| Compound | Symmetry | Case | Method | Remark | Result |
|---|---|---|---|---|---|
| Sr2IrH5 | I4mm | - | PBEsol | doubtful | mean electronic relative permittivity 7.960; long-wavelength refractive index (mean over directions) 2.821 |
| PbZrSn2O6 | P4mm, #99 | under an applied pressure of 2.5 GPa | r²SCAN | doubtful | hole mass (harmonic mean over directions) 0.764 m_e |